First-principles data

When monoclinic K2SnBr6 is calculated with PBE, the atomic volume is 36.4 Å³ per atom.

We ran r²SCAN+U on Ag1 Mn1 O3 [R-3, #148] and found that its net spin moment is 0.40 μB per atom.

When Bi2PtO2Se2 [Immm] is calculated with HSE06+D3, the net spin moment is 0.00 μB per atom.

When N2 O2 P1 Ta1 [I41md, #109] (compare: mixture) is calculated with PBEsol against the same mixture, the energy above the competing phase assemblage at the GGA-PBEsol level is 26 meV/atom.

We ran r²SCANh on tetragonal SrSnO3 and found that its net spin moment is 0.00 μB per atom.

We ran PBE on Al1 Cu1 S4 Zn2 [I-4, #82] and found that its theoretical minimum vertical gap between the valence and conduction bands is 1.55 eV.

We ran HSE06 on Cl4 Cu2 Zn1 [I-4, #82] and found that its theoretical Eg is 3.18 eV.

When Cs3 Fe1 S3 [P63/m, #176] is calculated with r2SCAN, the net spin moment is 0.00 μB per atom.

When Co1 Na4 O4 [P-421c, #114] is calculated with PBE, the mass density is 2.89 g/cm³, the formation energy ΔEcp relative to the most competing phases is 47 meV/atom and the cohesive energy of the solid is 3.69 eV atom⁻¹. In experiments on Co1 Na4 O4 (triclinic, P-1), the density is 2.87 g/cm³ (directly measured, not X-ray density).

We ran r2SCAN on Ag4 Ce1 Mg4 Ni1 [P4/m, #83] and found that its mass density is 6.41 g/cm³, its cohesive energy of the solid is 2.82 eV atom⁻¹ and its DOS at the Fermi level is 0.57 per eV per atom.

When Co1 Mg2 O3 [Immm, #71] (double counting: following, kelvin: 600) is calculated with PBEsol+DMFT at 600 K, the smaller of the magnetic-ion shares of the valence and conduction band edge states in DMFT, taken as 0 when no gap exists or a wide band sets it is 81 % and the average long-lived magnetic moment of the Co atoms from DMFT is 2.9 Bohr magnetons.

When Li2 O2 Zn1 [Fdd2, #43] is calculated with r²SCANh, the ΔEf is -1.84 eV atom⁻¹.